At the MACE-MPA-0 (machine-learned potential) level, ZnHg2Cd2Se5 (#8) shows a compression modulus of 42 GPa.

At the PET-OMat-S (machine-learned potential) level, Ni4Pd3Fe4Mn3 (#99) shows a compression modulus of 167 GPa.

According to PET-MAD-S 1.6 (machine-learned potential), Mo5Ta2 (#139) has a compression modulus of 178 GPa.

At the DFT (PBEsol) level, InZnLaMg (#216) shows a compression modulus of 55 GPa.

According to PET-OMat-S (machine-learned potential), Al3InAs4 (#25) has a compression modulus of 62 GPa.

According to DFT (PBEsol), Mo8Cr (I4/mmm) has a compression modulus of 278 GPa.

At the DFT (PBEsol) level, SrLa2ZrO6 (R3) shows a compression modulus of 110 GPa.

According to EAM (force field), NiMg5 (#123) (remark: doubtful: it relaxed to a cell whose proportions differ from the given one's by over 8%) has a compression modulus of 46 GPa.

According to DFT (PBEsol), YLi3As2 (#164) has a compression modulus of 58 GPa.

According to PET-MAD-S 1.6 (machine-learned potential), NbTa5W (#8) has a compression modulus of 141 GPa.

At the PET-OMat-S+D3(BJ) (machine-learned potential) level, Mo3W2S9Se (#8) shows a compression modulus of 58 GPa.

At the PET-OMAD-S (machine-learned potential) level, Ir4Ta2ScYSb2P2 (#6) shows a compression modulus of 150 GPa.

At the SevenNet-0+D3(BJ) (machine-learned potential) level, Ga2In2SSe3 (#156) shows a compression modulus of 33 GPa.

At the PET-OMat-S (machine-learned potential) level, ScSrSb (#129) shows a compression modulus of 38 GPa.

According to MACE-MPA-0 (machine-learned potential), Ga6P5Sb (Cm) has a compression modulus of 68 GPa.

According to EAM (force field), Mo4W2Ta (#107) has a compression modulus of 270 GPa.

At the PET-MAD-S 1.6 (machine-learned potential) level, Sn4Au4Sr3Ba (#12) (remark: doubtful: it relaxed to a cell whose proportions differ from the given one's by over 8%) shows a compression modulus of 46 GPa.

According to DFT (PBEsol), Al2In4N4SbP (Cm) has a compression modulus of 105 GPa.

At the MACE-MPA-0 (machine-learned potential) level, NaBTiO4 (#82) shows a compression modulus of 55 GPa.

At the rigid-ion Morse (force field) level, Ni3ZnMg4O8 (#187) shows a compression modulus of 146 GPa.

At the DFT (PBEsol) level, IrRuLaB2 (#119) shows a compression modulus of 135 GPa.

According to DFT (PBEsol), PdCo5 (#164) has a compression modulus of 236 GPa.

At the DFT (PBEsol) level, Pd3Cu (Pm-3m) shows a compression modulus of 196 GPa.

According to DFT (PBEsol), Nb5Ta8 (#2) has a compression modulus of 199 GPa.